Computed values

* Sr2CdTeO6 [P21/c], free carriers (electrons): HSE06+SOC max. power factor/τ (T = 300 K) 2.6 ×10¹⁰ W/(m K² s), max. power factor/τ (T = 600 K) 7.2 ×10¹⁰ W/(m K² s), max. power factor/τ (T = 900 K) 13 ×10¹⁰ W/(m K² s)
* MgHgTe2 [P-4m2]: r2SCAN+rVV10 avg. on-site spring constant k of Mg 80 N/m, avg. on-site spring constant k of Hg 62 N/m, avg. on-site spring constant k of Te 99 N/m